DFT results

We ran DFT (PBE) on the (110) rock salt BaSe surface (4.7 Å film) and found that its mean nearest-neighbour distance is 3.092 Å, its film thickness (nucleus to nucleus) is 2.094 Å and its shortest interatomic distance is 3.092 Å. We ran DFT (LDA) on the (11-20) AlB2-type B2Zr surface (7.8 Å film) and found that its mean nearest-neighbour distance is 1.984 Å, its film thickness (nucleus to nucleus) is 6.397 Å and its shortest interatomic distance is 1.702 Å. When the (0001) O3Rh2 surface (R-3c, rhombohedral) (9.4 Å film) is calculated with DFT (PBE), the mean nearest-neighbour distance is 1.998 Å, the film thickness (nucleus to nucleus) is 8.090 Å and the shortest interatomic distance is 1.934 Å. We ran PBE+D3(BJ) on a 2D sheet of BiSb3Se2Te4 (Cm, monoclinic) (1 layer) and found that its mean nearest-neighbour distance is 2.981 Å, its distance between the outermost atomic planes is 7.152 Å, its a is 4.189 Å and its b lattice parameter is 7.266 Å. We ran PBE+D3(BJ) on a sheet of Sb4SSe2Te3 (Cm) (2 layers) and found that its mean nearest-neighbour distance is 2.893 Å, its distance between the outermost atomic planes is 16.71 Å and its mean interlayer d-spacing is 9.672 Å. When a (001)-oriented film of I4LaSr (about 9 Å thick, with S for the outermost I) is calculated with DFT (PBE), the mean nearest-neighbour distance is 3.106 Å, the distance between the outermost atomic planes is 7.893 Å and the distance from a substituted site to the nearest host atom in the film is 2.568 Å. When a 2D sheet of BiSbSe2Te (R3m, rhombohedral) (3 layers) is calculated with PBE+D3(BJ), the mean nearest-neighbour distance is 2.904 Å, the distance between the outermost atomic planes is 26.50 Å and the mean interlayer d-spacing is 9.639 Å. When the (010) ordered Hf0.5Ti0.5 surface (Cm, monoclinic) (7.6 Å film) is calculated with DFT (PBEsol), the mean nearest-neighbour distance is 2.823 Å, the film thickness (nucleus to nucleus) is 6.004 Å and the shortest interatomic distance is 2.752 Å. We ran PBE+D3(BJ) on a 2D sheet of ordered Sn0.5Ge0.5Se2 (C2/m, monoclinic) (2 layers) and found that its mean nearest-neighbour distance is 2.618 Å, its distance between the outermost atomic planes is 9.300 Å and its mean interlayer d-spacing is 5.973 Å. When the (100) BCo surface (Pnma, orthorhombic) (5.1 Å film) is calculated with DFT (PBEsol), the mean nearest-neighbour distance is 1.898 Å, the film thickness (nucleus to nucleus) is 3.990 Å and the shortest interatomic distance is 1.809 Å. We ran DFT (PBEsol) on the (001) δ′-NTi2 surface (6.6 Å film) and found that its mean nearest-neighbour distance is 2.034 Å, its film thickness (nucleus to nucleus) is 4.627 Å and its shortest interatomic distance is 1.978 Å. When a (110)-oriented film of HgSe (about 9 Å thick, with S for the outermost Se) is calculated with DFT (PBEsol), the mean nearest-neighbour distance is 2.522 Å, the distance between the outermost atomic planes is 6.554 Å and the distance from a substituted site to the nearest host atom in the film is 2.487 Å. When the (001) GeHfO4 surface (P2/c, monoclinic) (4.9 Å film) is calculated with DFT (PBEsol), the mean nearest-neighbour distance is 1.908 Å, the film thickness (nucleus to nucleus) is 3.370 Å and the shortest interatomic distance is 1.864 Å. When the (110) surface of Heusler Co2MnSi (Fm-3m) (5.8 Å film) is calculated with DFT (LDA), the mean nearest-neighbour distance is 2.329 Å, the film thickness (nucleus to nucleus) is 4.055 Å and the shortest interatomic distance is 2.260 Å. When the (0001) Bi2CaMg2 surface (P-3m1, trigonal) (7.6 Å film) is calculated with DFT (PBEsol), the mean nearest-neighbour distance is 2.915 Å, the film thickness (nucleus to nucleus) is 5.119 Å and the shortest interatomic distance is 2.809 Å. We ran DFT (PBE) on the (001) MnP-type CrP surface (5.9 Å film) and found that its mean nearest-neighbour distance is 2.293 Å, its film thickness (nucleus to nucleus) is 5.316 Å and its shortest interatomic distance is 2.259 Å. We ran DFT (PBEsol) on the (11-20) LaO3Y surface (P-3m1, trigonal) (7.6 Å film) and found that its mean nearest-neighbour distance is 2.214 Å, its film thickness (nucleus to nucleus) is 6.036 Å and its shortest interatomic distance is 2.102 Å. When the (001) N2OZr2 surface (Pnma, orthorhombic) (12.6 Å film) is calculated with DFT (PBEsol), the mean nearest-neighbour distance is 2.101 Å, the film thickness (nucleus to nucleus) is 11.82 Å and the shortest interatomic distance is 1.979 Å. We ran DFT (PBEsol) on the (10-10) NiAs-type CrTe surface (3.5 Å film) and found that its mean nearest-neighbour distance is 2.748 Å, its film thickness (nucleus to nucleus) is 2.273 Å and its shortest interatomic distance is 2.748 Å. When a 2D sheet of CdO4Sn3 (Amm2, orthorhombic) (2 layers) is calculated with PBE+D3(BJ), the mean nearest-neighbour distance is 2.197 Å, the distance between the outermost atomic planes is 6.996 Å and the mean interlayer d-spacing is 4.628 Å. We ran PBE+D3(BJ) on a 2D sheet of InSbTe3 (R3m, rhombohedral) (2 layers) and found that its mean nearest-neighbour distance is 2.980 Å, its distance between the outermost atomic planes is 16.92 Å and its mean interlayer d-spacing is 9.814 Å. We ran DFT (PBEsol) on the (100) ordered In0.2Ga0.2Al0.6As surface (Imm2, orthorhombic) (8.1 Å film) and found that its mean nearest-neighbour distance is 2.460 Å, its film thickness (nucleus to nucleus) is 6.774 Å and its shortest interatomic distance is 2.423 Å. When the (100) ordered Sn0.5Ge0.5O2 surface (P-421m, tetragonal) (9.2 Å film) is calculated with DFT (PBEsol), the mean nearest-neighbour distance is 1.897 Å, the film thickness (nucleus to nucleus) is 9.028 Å and the shortest interatomic distance is 1.807 Å. When the (11-20) CNNbTi surface (R3m, rhombohedral) (6.1 Å film) is calculated with DFT (PBEsol), the mean nearest-neighbour distance is 2.040 Å, the film thickness (nucleus to nucleus) is 4.649 Å and the shortest interatomic distance is 1.960 Å. When the (100) BiIn surface (P4/nmm, tetragonal) (9.8 Å film) is calculated with DFT (PBEsol), the mean nearest-neighbour distance is 3.114 Å, the film thickness (nucleus to nucleus) is 7.235 Å and the shortest interatomic distance is 3.105 Å. When the (110) full-Heusler Co2GaMn surface (6.1 Å film) is calculated with DFT (PBE), the mean nearest-neighbour distance is 2.421 Å, the film thickness (nucleus to nucleus) is 4.327 Å and the shortest interatomic distance is 2.370 Å. We ran DFT (PBE) on a (111)-oriented film of Ga3Lu (about 10 Å thick, with Al for the outermost Ga) and found that its mean nearest-neighbour distance is 2.930 Å, its distance between the outermost atomic planes is 7.561 Å and its distance from a substituted site to the nearest host atom in the film is 2.988 Å. We ran DFT (r2SCAN) on the (100) Al2As3Ga surface (Imm2, orthorhombic) (12.1 Å film) and found that its mean nearest-neighbour distance is 2.437 Å, its film thickness (nucleus to nucleus) is 10.49 Å and its shortest interatomic distance is 2.419 Å. We ran DFT (PBEsol) on the (001) AgCaZn surface (C2/m, monoclinic) (15.9 Å film) and found that its mean nearest-neighbour distance is 2.760 Å, its film thickness (nucleus to nucleus) is 13.77 Å and its shortest interatomic distance is 2.534 Å. We ran DFT (PBEsol) on the (100) AlB2N3 surface (I-4m2, tetragonal) (4.1 Å film) and found that its mean nearest-neighbour distance is 1.580 Å, its film thickness (nucleus to nucleus) is 2.832 Å and its shortest interatomic distance is 1.511 Å. We ran DFT (PBE) on the (11-20) surface of Ga5P2As2Sb (R3m) (4.1 Å film) and found that its mean nearest-neighbour distance is 2.388 Å, its film thickness (nucleus to nucleus) is 3.086 Å and its shortest interatomic distance is 2.315 Å. We ran PBE+D3(BJ) on a 2D sheet of ordered BiSbSe0.5Te2.5 (P2/m, monoclinic) (1 layer) and found that its mean nearest-neighbour distance is 3.020 Å, its distance between the outermost atomic planes is 7.534 Å, its a is 4.253 Å and its b lattice parameter is 7.379 Å.